First-principles data

crystal, functional, ΔE vs. initial structure [eV]
"SiO2: α-quartz with 1 B, 1 Na and 1 H added, and 1 O removed, in charge state +2, structure b1a4ec", PBEsol, -3.60
"Si: silicon with 2 C and 2 O added, structure 5b5c28", PBEsol, -0.27
"SiC: 4H-SiC with 1 Al and 2 C added, and 2 Si removed, in charge state −1, structure f22872", PBEsol, -0.40
"GaN: the GaN(10−10) surface with 1 O and 3 H added, structure f11d33", PBEsol, -0.66